Simulation summary

r2SCAN meta-GGA predicts that a Ga atom (neighbours O at 1.81, 1.84, 1.85 and 1.91 Å; nearest metal Ga at 3.12 Å; 2.4 Å from the defect) at interstitial H (charge +1; as a hydroxyl; nearest metals Ga at 2.3 Å, Ga at 2.4 Å, Ga at 2.4 Å, Ga at 2.8 Å and Ga at 3.0 Å) in amorphous Ga2O3 (remark: such values missed their lab check; a learned potential made the glass) has a quadrupole interaction constant C_Q of the ⁷¹Ga nucleus of 15.3 MHz and an EFG asymmetry parameter η of 0.67.
r2SCAN with semicore states predicts that a Ga atom (bonded to 4 O at 1.80 to 1.94 Å) in reduced-density amorphous InGaZnO₄ (ρ = 4.75 g cm⁻³) (melt-quench model no. 3, without defects) (remark: such values missed their lab check; a learned potential made the glass) has a quadrupole interaction constant C_Q of the ⁷¹Ga nucleus of 28.7 MHz.